Calculated properties

Q: What does DFT-r2SCAN give for SnSi2GeO8 [C2] (remark: doubtful: it includes the strain energy of another functional's geometry)?
A: The alloy formation enthalpy from the C2221 parent compounds SiGeO<sub>4</sub> and SnSiO<sub>4</sub> is 0.773 meV per atom.

Task: estimate the PBE+D3(BJ) result for a Br dopant on a Cl site in SiPCl [P1, No. 1] (1 out of 10).
Answer: lattice constant a 5.413 Å, b 5.456 Å, c-axis lattice parameter 6.183 Å, mean distance between the dopant and the closest atom 2.244 Å and change in average atomic volume 0.650 %

Q: What does DFT (LDA) give for the (100) surface of Ga<sub>9</sub>Ta<sub>2</sub>Zr [C2/m, No. 12] (6.9 Å thick film)?
A: The DOS within ~0.2 eV of E<sub>F</sub> is 0.625 states/eV per atom.

Q: What does DFT-PBEsol give for the (11-20) surface of CuPt-ordered In<sub>0.5</sub>Ga<sub>0.5</sub>Sb (6.7 Å thick film)?
A: The CBM depth below vacuum is 4.59 eV.

Task: estimate the DFT (LDA) result for the (010) surface of ordered Ta<sub>0.5</sub>Nb<sub>0.5</sub>P [Imm2, No. 44] (5.0 Å thick film) (remark: doubtful: it includes the strain energy of another functional's geometry).
Answer: specific surface energy 3.23 J/m^2

Q: What does DFT-r2SCAN give for NbN [P-3m1]?
A: The DOS within ~0.4 eV of E<sub>F</sub> is 0.308 states/eV per atom.

Q: What does HSE06@PBE give for the (110) surface of cristobalite-like GeSe2 [I-42d] (6.1 Å film)?
A: The ionization potential (IP) is 6.05 eV.

Q: What does DFT-PBE give for NiFeNb<sub>2</sub>S<sub>2</sub> [Pm, No. 6] (remark: doubtful)?
A: The lattice constant a is 4.804 Å, the b is 3.570 Å, the c-axis lattice parameter is 5.188 Å and the β angle of the conventional unit cell is 91.80 degrees.

Task: estimate the DFT (LDA) result for the (110) surface of gold (Au) [Im-3m, No. 229] (4.6 Å thick film).
Answer: vacuum work function 5.81 eV
When Au (fcc, Fm-3m) is measured, the work function is 5.2 eV (single crystal, (110) face).

Q: What does DFT-PBE give for the (001) surface of ordered Hf<sub>0.5</sub>Ti<sub>0.5</sub>O<sub>2</sub> [P2/c, No. 13] (10.2 Å thick film)?
A: The mean nearest-neighbour (NN) spacing is 1.901 Å, the film thickness t from the outermost nuclear positions is 9.353 Å and the shortest interatomic distance is 1.788 Å.

Task: estimate the PBE+D3(BJ) result for a two-dimensional crystal of HfSTe [P3m1, No. 156] (layer count 1).
Answer: vacuum work function 4.60 eV

Q: What does PET-MAD-S 1.6 (machine-learned potential) give for MoTaS<sub>4</sub> [C2/m, No. 12] (remark: doubtful: it includes the strain energy of another functional's geometry)?
A: The E<sub>form</sub> is -1.11 eV/atom.

Q: What does DFT-PBE give for a two-dimensional crystal of Nb<sub>2</sub>PdSe<sub>6</sub>?
A: The E<sub>form</sub> is -0.71 eV/atom.

Task: estimate the DFT-PBE result for the (11-20) surface of lithium gallium sulfide (LiGaS<sub>2</sub>) [R3m, No. 160] (9.0 Å thick film).
Answer: specific surface energy 0.21 J/m^2

Q: What does DFT-PBEsol give for the (110) surface of SrZn2Ag [P4/mmm] (4.9 Å film)?
A: The mean nearest-neighbour (NN) spacing is 2.802 Å, the film thickness t from the outermost nuclear positions is 3.146 Å and the shortest interatomic distance is 2.569 Å.

Task: estimate the DFT-PBE result for Sn<sub>3</sub>Si<sub>4</sub>Ge<sub>7</sub> [Cm, No. 8] (remark: doubtful: it includes the strain energy of another functional's geometry).
Answer: E<sub>form</sub> 0.07 eV/atom